Computed values

r²SCAN predicts that cadmium metaborate [Cccm, no. 66] has a static dielectric constant of 10.2.